Calculated properties

Calculations on orthorhombic yttrium iridium gallium boride (YIr$_{2}$GaB) in Cmcm with r2SCAN yield a CIELAB lightness L* of 74, a color coordinate a* of 1, a b* coordinate in CIELAB colour space of 4 and a chroma (C*$_{ab}$) of 5.